Simulation summary

Osmium substituting for titanium (Os_Ti) in rutile titania (charge -1, spin 1/2, about C2h symmetry, nucleus: Ti with 6 O at 1.93 to 2.03 Å, 3.58 Å from the atom with the most spin, mean of 4 alike) was studied in DD-PBE0 on HSE06 geometries (remark: not checked against measurements), where its ⁴⁷Ti quadrupolar coupling constant equals -19.3 MHz.

Titanium substituting for germanium (Ti_Ge) in α-quartz germanium oxide (charge +1, spin 1/2, about C1 symmetry, nucleus: Ti with 4 O at 1.76 to 1.99 Å, part of the defect, 1.99 Å from the atom with the most spin) was studied in DD-PBE0 on HSE06 geometries (remark: not checked against measurements; a lower, rearranged state exists), where its ⁴⁷Ti quadrupolar coupling constant equals 61.1 MHz.

A pair made of magnesium substituting for titanium and interstitial hydrogen (Mg_Ti–H_i) in tetragonal strontium titanium oxide (charge 0, spin 1/2, about C1 symmetry, nucleus: Ti with 6 O at 1.85 to 2.08 Å, 2.02 Å from the atom with the most spin) was studied in r²SCAN on HSE06 geometries (remark: this charge is never the stable one; some of the distortion may be the host's own), where its ⁴⁷Ti quadrupolar coupling constant equals 14.6 MHz and its spin density integrated over the atom's Voronoi cell equals -0.030 electrons.

A pair made of titanium substituting for hafnium and a vacancy on the hafnium sublattice (Ti_Hf–V_Hf) in hafnium orthosilicate (space group I4_1/amd) (charge -1, spin 1/2, about C1 symmetry, nucleus: Ti with 7 O at 1.81 to 2.15 Å, part of the defect, 4.0 Å from the atom with the most spin) was studied in r²SCAN on HSE06 geometries (remark: not checked against measurements; this charge is never the stable one), where its ⁴⁷Ti quadrupolar coupling constant equals -51.1 MHz.

A pair made of gallium substituting for hafnium and titanium substituting for hafnium (Ga_Hf–Ti_Hf) in hafnium zirconate (space group Pc) (polar orthorhombic phase, Hf and Zr in alternate (001) planes, charge 0, spin 1/2, about C1 symmetry, nucleus: Ti with 7 O at 1.85 to 2.38 Å, part of the defect, 1.85 Å from the atom with the most spin) was studied in r²SCAN on HSE06 geometries (remark: not checked against measurements; a lower, rearranged state exists; the sign means little, as η is near 1), where its ⁴⁷Ti quadrupolar coupling constant equals -41.7 MHz.